Simulation summary

We ran PET-OMat-S+D3(BJ) (machine-learned potential) on an atomically thin sheet of InGa$_2$Al$_3$Te$_6$ and found that its average two-dimensional elastic modulus E$_{2D}$ is 52.86 N/m.
When an atomically thin sheet of Al$_3$BN$_4$ is calculated with GGA-PBE, the average two-dimensional elastic modulus E$_{2D}$ is 135.7 N/m.
We ran MACE-MPA-0 (machine-learned potential) on an atomically thin sheet of scandium(III) chloride and found that its average two-dimensional elastic modulus E$_{2D}$ is 19.92 N/m.
When a sheet of W3Te5Se is calculated with r²SCAN, the average two-dimensional elastic modulus E$_{2D}$ is 95.44 N/m.
We ran PET-OMAD-S (machine-learned potential) on an atomically thin sheet of ordered In$_{0.5}$Ga$_{0.5}$S$_{0.5}$Te$_{0.5}$ and found that its average two-dimensional elastic modulus E$_{2D}$ is 51.55 N/m.
We ran PET-OMat-S+D3(BJ) (machine-learned potential) on an atomically thin sheet of AlBP$_2$ and found that its average two-dimensional elastic modulus E$_{2D}$ is 80.30 N/m.
When an atomically thin sheet of ordered Ba$_{0.5}$Sr$_{0.5}$FI is calculated with MACE-MPA-0 (machine-learned potential), the average two-dimensional elastic modulus E$_{2D}$ is 34.08 N/m.